{"formula": "Mo2SSe2Te", "sg": "P21/m", "case": "sheet, 2 layers", "xc": "LDA", "conduction band minimum below the vacuum level [eV]": 4.33}
{"formula": "rhombohedral HfTaC2", "sg": "R-3m, no. 166", "case": "neutral H_i, 28-atom cell", "xc": "AM05", "D(E) averaged from about 0.4 eV below to about 0.4 eV above E_F [states/eV per atom]": 0.259}
{"formula": "monoclinic HfTiGeSi3", "sg": "C2, no. 5", "case": "(100) surface, 4.3 Å film", "xc": "PBEsol", "surface formation energy [J m⁻²]": 1.69}
{"formula": "Al2SeS", "sg": "P-6m2", "case": "under +1.5% of biaxial strain in the (0001) plane (on the ordered crystal's own axes)", "xc": "SCAN", "theoretical maximum bandgap in the neighbourhood of the Fermi energy [eV]": 1.495, "theoretical energy separation between the highest filled and lowest empty states [eV]": 1.495}